First-principles data

r²SCAN gives a Zn atom (bonded to 5 O; 3.96 Å from the defect) at an O vacancy (charge +2; the missing O was bonded to 2 In and 2 Zn; nearest metals Zn at 2.3 Å, In at 2.6 Å, Zn at 2.8 Å, In at 2.8 Å and Ga at 3.1 Å) in a-In–Ga–Zn–O with cation ratio In:Ga:Zn = 5:1:3 (remark: not checked against measurements; a learned potential made the glass; includes a lasting rearrangement of the glass; without the cell's charged background, about 0.2 eV higher per unit of positive charge; with the core hole its sign may differ) a Zn 1s binding energy shift in the initial-state approximation, relative to the Zn mean in the pristine film of 0.03 eV and a change in the atom's initial-state Zn 1s binding energy on introducing the defect of 0.34 eV.

HSE06 on r²SCAN geometries gives an O atom (bonded to 2 In and 1 Ga at 1.82 to 2.16 Å) (the higher in coupling of 2 such) in amorphous InGaZnO₄ cooled from the melt at 3 K/ps (non-defective cell, melt-quench realization 2) (remark: such values missed their lab check; a learned potential made the glass) an oxygen-17 quadrupolar coupling C_Q of 5.53 MHz.

r²SCAN gives K at the Si position (KSi) in zinc-blende GeSi in F-43m (remark: this charge state isn't settled) a nearest-neighbour distance dNN of K (neighbour: Ge), charge -2 of 2.95 Å and a potassium displacement from the lattice site in the -2 charge state of 1.37 Å.

HSE06 predicts that C on O's site next to Ge on Si's site in alpha-quartz SiO2 in P3221 (charge 0, spin 1, about C1 symmetry, nucleus: Ge with 3 O at 1.73 to 1.74 Å and 1 C at 1.85 Å, part of the defect, 1.85 Å from the atom with the most spin) has a nuclear quadrupole coupling constant CQ of ⁷³Ge of 38.6 MHz, an EFG asymmetry parameter η of 0.23, a Voronoi atomic spin population ρ of 0.037 electrons, a PAW-sphere s spin population of the atom of -0.008 electrons, a Np↑ − Np↓ in the atom's PAW sphere of -0.005 electrons and an atomic d spin population ρd (PAW sphere) of 0.022 electrons.